{"formula": "intermetallic ZrTi2Co3Cu6", "sg": "#69", "xc": "LDA", "remark": "doubtful: it includes the strain energy of another functional's geometry", "formation energy [eV/atom]": -0.21}
{"formula": "intermetallic BaPdAg2", "sg": "#166", "xc": "r2SCAN", "V/N [Å3/atom]": 26.0}
{"formula": "MnGeO3", "sg": "#63", "case": "neutral vacancy on the manganese sublattice (VMn), 30-atom host supercell, chemical potentials taken from the elemental phases", "xc": "PBEsol", "remark": "not the ground state; doubtful: two programs disagree under PBEsol", "E_form [eV]": 1.33}
{"formula": "Ba3BiO (barium bismuth oxide)", "sg": "#221", "case": "indium incorporated on the bismuth sublattice (InBi), 1 out of 8", "xc": "PBEsol", "remark": "doubtful", "substitution energy [eV]": 0.88}
{"formula": "NbB2 (niobium boride)", "sg": "#164", "case": "oxygen incorporated on the boron sublattice (OB), 1 out of 36", "xc": "r2SCAN", "N(E) within ~0.4 eV of EF [states/eV per atom]": 0.312}
{"formula": "intermetallic TiNbFe4", "sg": "#164", "xc": "PBEsol", "remark": "doubtful", "N(E) within ~0.4 eV of EF [states/eV per atom]": 1.295, "degree of spin polarisation around EF [%]": -1.54, "largest local magnetic moment (spin contribution) [μ_B]": 0.715}
{"formula": "SrZnCl4 (strontium zinc chloride)", "sg": "#88", "case": "(001) face, 10.7-Å-thick slab", "xc": "SG4", "CBM depth below vacuum [eV]": 3.03}
{"formula": "intermetallic VCuAu", "sg": "#40", "xc": "PBEsol", "N(E) within ~0.4 eV of EF [states/eV per atom]": 0.954}
{"formula": "VSiTe", "sg": "P4/nmm", "case": "I substituting for Te, 1 in 8", "xc": "LDA", "remark": "doubtful: it includes the strain energy of another functional's geometry", "substitution energy [eV]": -0.10}
{"formula": "intermetallic Ni7Li5", "sg": "#25", "xc": "MACE-MPA-0 (machine-learned potential)", "bulk modulus B0 [GPa]": 72}
{"formula": "(110) intermetallic MgRh2Al surface", "sg": "#123", "case": "10.6-Å-thick slab", "xc": "SCAN+rVV10", "remark": "doubtful: it includes the strain energy of another functional's geometry", "surface energy [J/m2]": 2.36}
{"formula": "intermetallic Pt6AgIn", "sg": "#123", "case": "magnesium incorporated on the silver sublattice (MgAg), 1 out of 4", "xc": "HISS", "N(E) within ~0.4 eV of EF [states/eV per atom]": 0.625}
{"formula": "CrFeNi14", "sg": "P4/mmm", "case": "Au substituting for Ni (site 1 of 5), 1 in 28", "xc": "r2SCAN+rVV10", "substitution energy [eV]": 0.50}
{"formula": "ordered Ge1.5Si1.5C4", "sg": "#160", "case": "arsenic incorporated on the germanium sublattice (AsGe) (site 2 of 3), dopant: As, 16.7%", "xc": "HSE06", "calculated electronic gap between occupied and empty levels [eV]": 0.000}
{"formula": "TiCo7Ni", "sg": "Imm2", "xc": "PBEsol", "net spin moment [μB/atom]": 1.05}
{"formula": "Cu3Si2 (copper silicide)", "sg": "#166", "case": "(10-11) face, 9.3-Å-thick slab", "xc": "PET-OMat-S (machine-learned potential)", "surface energy [J/m2]": 1.07}
{"formula": "TiVO4 (titanium vanadium oxide)", "sg": "#51", "xc": "HSE06", "largest local magnetic moment (spin contribution) [μ_B]": 0.868}
{"formula": "Ti2VSn2S10 (titanium vanadium tin sulfide)", "sg": "#12", "case": "ultrathin sheet, 2-layer", "xc": "r2SCAN+D3(BJ)", "average nearest-neighbour interatomic distance [Å]": 2.417, "thickness excluding van der Waals radii [Å]": 8.925, "mean interlayer distance [Å]": 5.819}
{"formula": "NbMoSi (niobium molybdenum silicide)", "sg": "#189", "xc": "PBEsol", "lowest zone-center optical phonon frequency (negative if imaginary) [cm^-1]": 125.8}
{"formula": "intermetallic CuCo6Pd", "sg": "#38", "xc": "BEEF-vdW", "N(E) within ~0.4 eV of EF [states/eV per atom]": 0.953, "degree of spin polarisation around EF [%]": -70.69, "largest local magnetic moment (spin contribution) [μ_B]": 1.741}
{"formula": "Hf2Ta2C3 (hafnium tantalum carbide)", "sg": "#160", "case": "(11-20) face, 8.0-Å-thick slab", "xc": "r2SCAN", "N(E) within ~0.2 eV of EF [states/eV per atom]": 0.572}
{"formula": "Mg3Pb5S8 (magnesium lead sulfide)", "sg": "#38", "case": "beryllium incorporated on the magnesium sublattice (BeMg) (site 1 of 2), 1 out of 6", "xc": "HSE06", "remark": "doubtful: it includes the strain energy of another functional's geometry", "substitution energy [eV]": 1.67}
{"formula": "InCrO2 (indium chromium oxide)", "sg": "#166", "xc": "PBEsol", "a-axis lattice constant [Å]": 2.983, "lattice constant c [Å]": 19.63}
{"formula": "V6WO12 (vanadium tungsten oxide)", "sg": "#148", "case": "neutral interstitial oxygen (O_{i}), calculated in a cell of 38 atoms", "xc": "r2SCAN", "largest displacement magnitude among host-lattice atoms [Å]": 0.420}
{"formula": "ordered Mg0.2Zn0.8Se", "sg": "#82", "case": "neutral vacancy on the selenium sublattice (VSe) (next to 1 Mg and 3 Zn), calculated in a cell of 30 atoms", "xc": "DD-PBE0", "calculated widest band gap in the vicinity of the Fermi level [eV]": 2.685, "calculated electronic gap between occupied and empty levels [eV]": 2.685}
{"formula": "(11-20) intermetallic AgZnGa surface", "sg": "#156", "case": "7.3-Å-thick slab", "xc": "LDA", "remark": "doubtful: it includes the strain energy of another functional's geometry", "surface energy [J/m2]": 0.95}
{"formula": "Zr10NiSnSb4", "sg": "C2", "case": "neutral Sn-on-Zr antisite (6-fold site), 32-atom cell", "xc": "r2SCAN-L", "N(E) within ~0.4 eV of EF [states/eV per atom]": 0.851}
{"formula": "(001) perovskite YRuO3 surface", "case": "5.1-Å-thick slab", "xc": "PBEsol", "WF [eV]": 4.97}
{"formula": "BaAl2S4 (barium aluminum sulfide)", "sg": "#66", "xc": "PET-MAD-S 1.6 (machine-learned potential)", "bulk modulus B0 [GPa]": 36}
{"formula": "TmCo2Ge2", "sg": "I4/mmm", "case": "(100) surface, 3.9 Å film", "xc": "LDA+U", "net spin moment [μB/atom]": 0.11}
{"formula": "Co2Hf3Si4 (cobalt hafnium silicide)", "sg": "#12", "xc": "rMS-RPBEl", "remark": "doubtful: it includes the strain energy of another functional's geometry", "formation energy [eV/atom]": -0.72}
{"formula": "Zr2TiCo6P6 (zirconium titanium cobalt phosphide)", "sg": "#69", "xc": "SevenNet-0 (machine-learned potential)", "V/N [Å3/atom]": 12.8}